Task: estimate the PBE result for an ultrathin sheet of MoO₂ (molybdenum(IV) oxide).
Answer: mean in-plane stiffness (2D Young's modulus) 202.6 N/m

Task: estimate the PBE result for an ultrathin sheet of ordered CdS₀.₅Se₀.₅.
Answer: mean in-plane stiffness (2D Young's modulus) 56.11 N/m

Task: estimate the revPBE result for an ultrathin sheet of ordered In₀.₅Ga₀.₅Se.
Answer: mean in-plane stiffness (2D Young's modulus) 50.53 N/m

Task: estimate the PBE result for an ultrathin sheet of PbCl₂ (plumbous chloride).
Answer: mean in-plane stiffness (2D Young's modulus) 16.95 N/m